Zn4Se3S in R3m | HSE | computed E_g (direct) 2.40 eV | density 4.93 g/cm3 | energy above the convex hull of competing phases 10 meV per atom
ordered AgGa0.5Al0.5S2 in I-4, No. 82 | HSE | computed E_g (direct) 2.70 eV | computed band gap with SOC 2.69 eV | density 4.24 g/cm3 | energy above the convex hull of competing phases 1 meV per atom
Al2Ba3P4 in C2/c, No. 15 | HSE | computed E_g (direct) 1.79 eV
MgSn(CO3)2 in R-3 | HSE | computed E_g (direct) 5.03 eV
AgCuIn2Te2Se2 in C2 | HSE | computed E_g (direct) 0.78 eV | computed band gap with SOC 0.61 eV
H4SeSm2 in R-3m, No. 166 | HSE06+D3 (remark: 4f levels left out) | computed E_g (direct) 2.13 eV
HfO4Sn2 in P4_2/mbc, No. 135 | HSE | computed E_g (direct) 2.57 eV
AlSb3Sr3 in Cmce, No. 64 | HSE | computed E_g (direct) 1.03 eV | computed band gap with SOC 0.83 eV [observed: band gap 0.7 eV]
CuSe3TlZr in Cmcm, No. 63 | HSE | computed E_g (direct) 1.09 eV
CdBeTe2 in P-4m2 | HSE | computed E_g (direct) 2.50 eV | computed band gap with SOC 2.05 eV
HKSe in R3m, No. 160 | HSE06+D3 | computed E_g (direct) 3.86 eV | density 2.75 g/cm3 | energy above the convex hull of competing phases -67 meV per atom
Be2N3P in Cmc2_1, No. 36 | HSE | computed E_g (direct) 6.48 eV